Simulation summary

rVV10 predicts that arsenic on the germanium site (As_Ge) (next to 2 Ir and 2 Ni) in La₂Ni₃IrGe₄ (Cmm2) (1 out of 12) has a DOS within ~0.4 eV of EF of 0.674 states/eV per atom.

hybrid DFT (HSE06) predicts that neutral antisite nickel on the sulfur sublattice (Ni_S) (next to 1 Ni and 3 Rh) in Rh₅NiS₈ (I-4m2) (28-atom supercell) has a DOS within ~0.4 eV of EF of 0.420 states/eV per atom.

vdW-DF-cx predicts that Ga substituting for Al (site 1 of 6) in Ni3CuAl6 (P3m1) (16.7% Ga) has a DOS within ~0.4 eV of EF of 0.225 states/eV per atom.

rSCAN predicts that LaPd₄Al₃ (C2/m) has a DOS within ~0.4 eV of EF of 0.448 states/eV per atom.